{"formula": "tetragonal Hf2Si3N5", "sg": "I4/mmm, No. 139", "xc": "SevenNet-0 (machine-learned potential)", "cell volume per atom [A^3/atom]": 10.0}
{"formula": "B8 barium oxide", "case": "-2% biaxial strain in the (10-10) plane", "xc": "r2SCAN", "cell volume per atom [A^3/atom]": 20.1}
{"formula": "monoclinic Lu2Mo2C3", "sg": "C2/m, No. 12", "case": "+1.5% biaxial strain in the (001) plane", "xc": "r2SCAN", "cell volume per atom [A^3/atom]": 14.4}
{"formula": "monoclinic HfZrSTeSe2", "sg": "Pm, No. 6", "case": "-0.75% biaxial strain in the (100) plane", "xc": "rev-vdW-DF2", "cell volume per atom [A^3/atom]": 25.6}
{"formula": "tetragonal Ni2SSe", "sg": "P-4m2, No. 115", "xc": "PET-OMat-S (machine-learned potential)", "cell volume per atom [A^3/atom]": 17.3}
{"formula": "HfZr2S5Te", "sg": "P1", "case": "+1% biaxial strain in the (001) plane", "xc": "CHGNet 0.3.0+D3(BJ) (machine-learned potential)", "cell volume per atom [A^3/atom]": 23.6}
{"formula": "monoclinic FeCo3Pt4Ni6", "sg": "Pm, No. 6", "xc": "SevenNet-l3i5 (machine-learned potential)", "cell volume per atom [A^3/atom]": 12.6}
{"formula": "orthorhombic CH4N2O", "sg": "Pnma, No. 62", "case": "at 4 GPa", "xc": "HSE06+D3", "cell volume per atom [A^3/atom]": 6.9}
{"formula": "monoclinic strontium orthogermanate (Sr2GeO4)", "sg": "P2_1/c, No. 14", "xc": "SevenNet-0 (machine-learned potential)", "cell volume per atom [A^3/atom]": 15.5}
{"formula": "monoclinic SnMoSe4", "sg": "C2/m, No. 12", "xc": "rev-vdW-DF2", "cell volume per atom [A^3/atom]": 24.4}
{"formula": "orthorhombic NbW3Se8", "sg": "Pmm2, No. 25", "xc": "optPBE-vdW", "cell volume per atom [A^3/atom]": 22.0}
{"formula": "trigonal Cr4Cd2CAs", "sg": "P-3m1, No. 164", "xc": "HSE06", "remark": "not the ground state; doubtful", "cell volume per atom [A^3/atom]": 13.3}